First-principles data

| crystal | space group | case | method | remark | result |
|---|---|---|---|---|---|
| hexagonal PtPd5 | P-6m2, no. 187 | - | r2SCAN meta-GGA | - | average volume per atom 15.0 A^3/atom |
| cubic Ra2LuSbO6 | Fm-3m, no. 225 | - | HSE06 hybrid DFT | - | calculated largest E_g near the Fermi energy 5.063 eV; calculated HOMO-LUMO energy gap ΔE_HL 5.063 eV |
| tetragonal ordered Mg7In0.5Ga0.5 | P4/mmm, no. 123 | Li on the Ga site, 1 out of 4 | BEEF-vdW | doubtful: it includes the strain energy of another functional's geometry | ΔE_sub 0.29 eV |
| triclinic K2MgH4Cr2O10 | P-1, no. 2 | vanadium on the Cr site, 1 out of 6 | HSE06 hybrid DFT | - | ΔE_sub -0.99 eV |
| orthorhombic Ga3BP4 | Amm2, no. 38 | neutral native B interstitial, pure-element reservoirs, 32-atom supercell | HSE06 hybrid DFT | doubtful: it includes the strain energy of another functional's geometry | energy of formation 1.81 eV |
| As2Se3 | C2/m | Sc substituting for As (6-fold site), 1 in 12 | r2SCAN+D3(BJ) | - | ΔE_sub -4.65 eV |
| AgAuCl4 | C2/c | sheet, 1 layer | rVV10 | - | VBM depth below vacuum 6.89 eV |
| Sc5S2 | C2/c | - | r2SCAN meta-GGA | - | lattice parameter along the a axis 14.95 Å; lattice constant b 6.067 Å; cell length c 6.318 Å; ρ 3.381 g/cm³; average nearest-neighbor distance 2.587 Å; lattice angle β of the conventional cell 97.81 deg |
| rhombohedral BaPdGe2(11-20) slab | R-3m, no. 166 | 12.8 Å thick layer | MACE-MPA-0 (machine-learned potential) | - | surface energy γ 0.61 J/m² |
| tetragonal PtPd5Ag4(110) slab | P4/mmm, no. 123 | 7.9 Å thick layer | r2SCAN+SOC | - | density of electronic states g(E) within roughly 0.2 eV on either side of the Fermi level 0.726 states/eV per atom |
| monoclinic ScInGaN3 | Cm, no. 8 | neutral native Ga interstitial, pure-element reservoirs, 36-atom supercell | r2SCAN+D3(BJ)-ATM | - | energy of formation 4.66 eV |
| cubic Ba2CaRuO6 | Fm-3m, no. 225 | - | WC | not the ground state | magnetic moment per atom 0.19 Bohr magnetons per atom |
| hexagonal PdWP2 | P6_3/mmc, no. 194 | Bi on the P site, 1 out of 16 | TM | - | density of electronic states g(E) within roughly 0.4 eV on either side of the Fermi level 0.324 states/eV per atom |
| Ga2Al2AsSb3 | Cm | neutral Sb vacancy (site 3 of 6), 48-atom cell, from the pure elements | optPBE-vdW | doubtful: it includes the strain energy of another functional's geometry | energy of formation 2.03 eV |
| PtIn2 | Fm-3m | W substituting for In, 1 in 16 | r2SCAN meta-GGA | - | density of electronic states g(E) within roughly 0.4 eV on either side of the Fermi level 0.465 states/eV per atom |
| Ag3BiTe4 | C2/m | Sb substituting for Te (next to 4 Ag and 2 Bi), 1 in 12 | HSE06 hybrid DFT | - | density of electronic states g(E) within roughly 0.4 eV on either side of the Fermi level 0.371 states/eV per atom |